[EAM (force field)] AgAl₆ (#148), (11-20) facet, 3.8 Å film: surface energy = 1.27 J m⁻²
[revPBE] CuPt-ordered In₂PAs, (11-20) facet, 10.6 Å film: E_vac − E_VBM = 4.88 eV
[PBEsol] NaAlSi, (100) film, about 8 Å thick (remark: doubtful: the gap is so narrow that the bands may be crossed or inverted): calculated E_gap = 0.04 eV
[PBEsol] cubic perovskite CsCdF₃, O on the F site, 8.33% O: cell length a = 4.469 Å, average bond length at the dopant site (2 nearest neighbors) = 2.205 Å, volume change per atom = 0.172 %
[PBE] rock-salt ZnO, (001) facet, 14.9 Å film (remark: doubtful: it includes the strain energy of another functional's geometry): surface energy = 0.48 J m⁻²
[PBEsol+D3(BJ)] Mg₃ZnO₄ (#12), (010) facet, 6.0 Å film: E_vac − E_VBM = 4.53 eV
[PBEsol] Ga₂AlInO₆ (#8): average volume per atom = 11.2 Å³ per atom
[rVV10] BP (#160), O on the P site, 1 in 25: ΔE_sub = -0.16 eV
[r²SCAN] VGeSi (#22), (110) facet, 4.1 Å film: DOS within ~0.2 eV of E_F = 0.601 states/eV per atom
[AM05] cubic Nb₃Sn: DOS within ~0.4 eV of E_F = 1.205 states/eV per atom
[AM05] Hf₂Zr₂S₄TeSe₃, atomically thin sheet (remark: doubtful: it includes the strain energy of another functional's geometry): ΔE_mix vs. isostructural 2D HfZrS₂Se₂ and 2D HfZrS₂Te₂ = 2.047 meV/atom
[PBE] SnGeO₄ (#31), neutral Ge vacancy, 24-atom cell, from the pure elements: energy of formation = 10.97 eV